cubic perovskite LaNiO3; r2SCAN meta-GGA; magnetic moment 0.20 μ_B/atom
tetragonal TcO3 [P4/nmm, #129]; r2SCAN meta-GGA; volume 13.1 Å3/atom
monoclinic TcO3·H2O [Cm, #8], bands: r2scan; r2SCAN meta-GGA; frontier d-band width 4.27 eV; largest hopping integral in the frontier d bands 0.469 eV; number of dimensions spanned by the strong hopping paths 2; frontier d-level spread 0.16 eV
RbFeF3 [P4/mmm]; r2SCAN meta-GGA; ΔE_f -2.67 eV per atom
monoclinic Cs2P4O11 [C2, #5]; r2SCAN meta-GGA; computed E_g^dir 5.83 eV
monoclinic FePdF5 [P21/c, #14]; r2SCAN meta-GGA (remark: the magnetic order is undecided); largest local moment 3.88 Bohr magnetons; magnetic polarization J 0.00 T
rhombohedral FeCr2TiO6 [R3, #146]; r2SCAN meta-GGA; compression modulus 221 GPa
BaHo2PdO5 [P4/mbm]; DFT (PBE) (remark: 4f moments left out); magnetic moment 0.00 μ_B/atom